Computed values

Crystal, Case, Functional, Remark, "Core-level N 1s binding energy (from the vacuum level of the adsorbate-free surface, calibrated to one measured line) [eV]", Core-level N 1s binding-energy shift (relative to the substrate's own line) [eV], Initial-state part of the N 1s shift (relative to the substrate's own line) [eV], Final-state (screening) part of the N 1s shift (relative to the substrate's own line) [eV]
(0001)-oriented β-Si3N4 with surface concentrations of 6.0 × 10¹⁴ NH2/cm² and 6.0 × 10¹⁴ NH/cm², "surface N atom (bonded to H and Si, and to Zr of the adsorbate; accepting an H bond from N; 0.1 Å above the adsorbate-free surface's top heavy atom) beside the adsorbed product of the step N-Zr(NMe2)3* + NH3 → N-Zr(NH2)(NMe2)2* + HNMe2 (earlier: Zr(NMe2)4 binds at N-H and loses NMe2 as HNMe2), at a coverage of 0.67/nm²", r2SCAN ΔSCF on r2SCAN+rVV10 geometries, "its lab check passed, but had no case like this; the product may have lower forms", 400.15, -0.27, -0.31, 0.04